* ZrAg9 (space group C2/m): r2SCAN average Zr Bader charge 1.60 e, average Ag Bader charge -0.18 e
* Y3ScGa12 (space group P4/mmm): r2SCAN average Y Bader charge 1.47 e, average Sc Bader charge 1.42 e, average Ga Bader charge -0.49 e
* tetragonal lithium iodate: r2SCAN average Li Bader charge 0.91 e, average I Bader charge 2.69 e, average O Bader charge -1.20 e
* SrF2 (space group Pnma): r2SCAN average Sr Bader charge 1.71 e, average F Bader charge -0.86 e
* Mg3NiIn3Ge2 (space group P-62m): r2SCAN average Mg Bader charge 1.58 e, average Ni Bader charge -1.26 e, average In Bader charge -0.07 e, average Ge Bader charge -1.64 e
* τ-Ti3Ni20B6: r2SCAN average Ti Bader charge 1.52 e, average Ni Bader charge -0.13 e, average B Bader charge -0.32 e
* Ag3MnBr2F6 (space group C2/m): r2SCAN+U average Ag Bader charge 0.77 e, average Mn Bader charge 2.26 e, average Br Bader charge -0.29 e, average F Bader charge -0.66 e
* VCoPt14 (space group P4/mmm): r2SCAN average V Bader charge 1.45 e, average Co Bader charge 0.80 e, average Pt Bader charge -0.16 e
* CaCuO2 (space group P4/mmm): r2SCAN+U average Ca Bader charge 1.58 e, average Cu Bader charge 1.02 e, average O Bader charge -1.30 e
* Y3Ni4Zn2 (space group C2/m): r2SCAN average Y Bader charge 1.56 e, average Ni Bader charge -0.98 e, average Zn Bader charge -0.37 e
* Eu3Rh8B6 (space group Fmmm): r2SCAN average Eu Bader charge 1.37 e, average Rh Bader charge -0.44 e, average B Bader charge -0.10 e
* Ti3N (space group R-3c): r2SCAN average Ti Bader charge 0.68 e, average N Bader charge -2.05 e
* Sr2Cu16Zn (space group R3m): r2SCAN average Sr Bader charge 1.35 e, average Cu Bader charge -0.18 e, average Zn Bader charge 0.21 e
* K3NiH5 (space group P4/mbm): r2SCAN average K Bader charge 0.80 e, average Ni Bader charge 0.20 e, average H Bader charge -0.52 e
* TaVB4 (space group P6/mmm): r2SCAN average Ta Bader charge 1.55 e, average V Bader charge 1.29 e, average B Bader charge -0.71 e
* CuTe2 (space group Pa-3): r2SCAN average Cu Bader charge 0.29 e, average Te Bader charge -0.15 e
* RbTlGeI4 (space group I4mm): r2SCAN+rVV10 average Rb Bader charge 0.85 e, average Tl Bader charge 0.67 e, average Ge Bader charge 0.73 e, average I Bader charge -0.56 e
* calcium metagermanate (space group C2/c): r2SCAN average Ca Bader charge 1.65 e, average Ge Bader charge 2.42 e, average O Bader charge -1.36 e
* Cs2PbCu2Br6 (space group C2/m): r2SCAN+rVV10 average Cs Bader charge 0.87 e, average Pb Bader charge 1.17 e, average Cu Bader charge 0.49 e, average Br Bader charge -0.65 e
* Ta2BC (space group Cmcm): r2SCAN average Ta Bader charge 1.58 e, average B Bader charge -1.13 e, average C Bader charge -2.03 e
* Sr3MgIn3 (space group C2/m): r2SCAN average Sr Bader charge 1.32 e, average Mg Bader charge 1.13 e, average In Bader charge -1.69 e
* Tl2FeSbF6 (space group P21/m): r2SCAN+U+rVV10 average Tl Bader charge 0.84 e, average Fe Bader charge 1.60 e, average Sb Bader charge 1.56 e, average F Bader charge -0.81 e
* CoPd5Se (space group P4/mmm): r2SCAN average Co Bader charge 0.65 e, average Pd Bader charge -0.10 e, average Se Bader charge -0.16 e
* cobalt nickel cyclotetraphosphate (space group C2/c): r2SCAN+U average Ni Bader charge 1.46 e, average Co Bader charge 1.54 e, average P Bader charge 3.89 e, average O Bader charge -1.55 e